Q: What does r2SCAN meta-GGA give for the Si-H pair (Si on Ru's site and interstitial H) in Ru (space group P63/mmc) (96-site supercell, 2.14 Å apart, sharing 4 host neighbours, H beside 5 Ru) (remark: not checked against measurements)?
A: The E_bind (> 0 attractive, < 0 repulsive) is -0.243 eV.

Q: What does r2SCAN meta-GGA give for the Ni_Cu–F_Cu defect pair in copper (space group #225) (supercell of 108 sites, pair distance 2.07 Å, ideal sites 2.53 Å apart, 4 shared host neighbours) (remark: this method missed its lab check on indium's pairs in Cu and Ag)?
A: The E_bind (> 0 attractive, < 0 repulsive) is -0.107 eV.